* In2Ga2N3Sb (P1): SCAN theoretical band gap 0.00 eV
* MgSiN2 (magnesium silicon nitride) (P3m1, #156), on the lattice of MgGeN2: PBE+D3(BJ) mean electron mass 0.23 electron masses
* GaN (P63/mmc): HSE06@PBE theoretical band gap 2.46 eV [expt.: GaN (hexagonal, P63mc): band gap = 3.4 eV]
* Co3PdSi8 (C2/m, #12): PBEsol theoretical band gap 0.00 eV